* M'-YTaO<sub>4</sub> in P2/c, Ir incorporated on the Ta sublattice, 1 in every 4 substituted: LDA net magnetic moment of the simulation cell (spin only) 2 Bohr magnetons, largest local magnetic moment (spin contribution) 1.019 Bohr magnetons
* Cs2SnCl2I2 in I4/mmm, neutral Cl vacancy, 35-atom cell: PBEsol (remark: doubtful) net magnetic moment of the simulation cell (spin only) 0.498 Bohr magnetons, largest local magnetic moment (spin contribution) 0.070 Bohr magnetons
* Ba<sub>2</sub>CaSnSe<sub>4</sub> in P2/m, Ag incorporated on the Sn sublattice, 1 in every 4 substituted: r2SCAN+D3(BJ) (remark: doubtful) net magnetic moment of the simulation cell (spin only) 0.998 Bohr magnetons
* FeGa<sub>3</sub> in P4<sub>2</sub>/mnm, Pt incorporated on the Ga sublattice (3-fold site), 8.33% Pt substitution: r²SCAN net magnetic moment of the simulation cell (spin only) 4.999 Bohr magnetons, largest local magnetic moment (spin contribution) 1.582 Bohr magnetons